Computed values

DD-RSH-CAM predicts that Mn on Zn's site in zinc-blende ZnS (F-43m) (remark: this charge state isn't settled) has a Mn–S nearest-neighbour bond length for charge +1 of 2.40 Å and an off-center distance of the Mn dopant, charge state +1 of 0.02 Å.